DFT results

compound  space group  case  method  remark  substitutional energy [eV]
GeSi7  R3m  P substituting for Si (site 6 of 7), 1 in 28  MACE-MPA-0 (machine-learned potential)  -  -0.05
face-centered cubic platinum  -  substitutional copper atom, 1 in 27  LDA  doubtful: it includes the strain energy of another functional's geometry  -0.41
trigonal tellurium  -  substitutional bismuth atom, 1 in 27  r2SCAN  doubtful: it includes the strain energy of another functional's geometry  -0.13
Sc<sub>3</sub>In<sub>2</sub>N<sub>5</sub>  C2/m  cadmium-on-indium substitution, 1 in 6  MACE-MPA-0 (machine-learned potential)  -  0.77
Na<sub>2</sub>NBr  P-6m2  oxygen-on-nitrogen substitution, 1 in 8  revTPSS  doubtful: it includes the strain energy of another functional's geometry  -2.00
alpha-silicon nitride  -  oxygen-on-nitrogen substitution (site 4 of 4), 1 in 16  PBE  doubtful: it includes the strain energy of another functional's geometry  1.39
bct tin  I4/mmm  substitutional arsenic atom, 1 in 32  PET-OMat-S (machine-learned potential)  -  0.23
tetragonal indium monotelluride  I4/mcm  aluminum-on-indium substitution (4-fold site), 1 in 16  MACE-MPA-0 (machine-learned potential)  -  -0.35